PtHg4 (space group Im-3m), Pd_Pt, on 1 of 5 sublattice sites | r²SCAN | electronic density of states near the Fermi level (within about 0.4 eV) 0.189 states/eV per atom
WN (space group P3m1) | LDA | electronic density of states near the Fermi level (within about 0.4 eV) 0.654 states/eV per atom